Computed values

We ran HSE06 hybrid DFT on Ca5Ir3S9O3 [P-62m] (remark: doubtful: the cell and its end members may not have kept one structure) and found that its ΔE_mix vs. P-62m Ca₅Ir₃O₁₂ and P-62m Ca₅Ir₃S₁₂ is 159.9 meV atom⁻¹.